According to RPBE//r²SCAN+rVV10, initially bare Si0.5Ge0.5(100)-p(2×2) with buckled dimers after adsorption of 6.5 Cl per nm² (surface area of 1.23 nm² per cell) (remark: one random arrangement of the alloy; r2SCAN+rVV10 missed its lab check on level shifts) has an E_vac(modified) − E_vac(unmodified), each relative to the potential deep in the slab of 1.09 eV.

According to HSE06//r²SCAN+rVV10, a restructured bare (001) surface of monoclinic ZrO2 following exchange of 0.9 oxygen atoms per nm² for 2 F apiece (surface area of 1.07 nm² per cell) (remark: a rebuilt layer, which a real surface needn't reach) has an E_vac(modified) − E_vac(unmodified), each relative to the potential deep in the slab of -0.09 eV.

According to RPBE//r²SCAN+rVV10, hydroxylated bixbyite Y2O3(111), with 3.1 bridging OH per nm², after replacing 3.1 OH per nm² by Br (surface area of 1.94 nm² per cell) has an E_vac(modified) − E_vac(unmodified), each relative to the potential deep in the slab of 1.81 eV.

At the r²SCAN+rVV10 level, initially bare GaAs(110), after adsorbing 13.3 O per nm² (1.35 nm² cell) (remark: a rebuilt layer, which a real surface needn't reach; this method missed its lab check on level shifts) shows an E_vac(modified) − E_vac(unmodified), each relative to the potential deep in the slab of 0.39 eV.

According to RPBE//r²SCAN+rVV10, Ge(100)-(2×1), with one H on each dimer atom, after adsorbing 1.6 O per nm² (1.28 nm² cell) (remark: a rebuilt layer, which a real surface needn't reach; r2SCAN+rVV10 missed its lab check on level shifts) has an E_vac(modified) − E_vac(unmodified), each relative to the potential deep in the slab of 0.05 eV.

According to rev-vdW-DF2//r²SCAN+rVV10, a restructured fluorinated hexagonal-La2O3(0001) slab with F, after HF adsorption at 3.3 per nm² (surface area of 1.20 nm² per cell) (remark: a rebuilt layer, which a real surface needn't reach) has an E_vac(modified) − E_vac(unmodified), each relative to the potential deep in the slab of -0.19 eV.

According to rev-vdW-DF2//r²SCAN+rVV10, GaN(10-10) (one NH2 per top Ga, one H per top N) after HCl adsorption of 6.1 nm⁻² (surface area of 0.99 nm² per cell) has an E_vac(modified) − E_vac(unmodified), each relative to the potential deep in the slab of 1.08 eV.